- Ba3In2O6 in I4/mmm, tetragonal, uniaxial strain ∥ [100]: +1.5%, transverse dimensions constant: r²SCAN ⟨d_NN⟩ 2.261 Å, d_min(Ba–first shell) 2.564 Å, longest Ba bond length in the first coordination shell 2.800 Å
- Cu3Ti2 in I4/mmm, tetragonal, sheared by +1.5% between the [001] and [100] axes: HISS density of states within about 0.2 eV of the Fermi energy 0.374 states/eV per atom, spin polarization ratio near the Fermi energy -10.15 %, maximum local spin moment 0.796 Bohr magnetons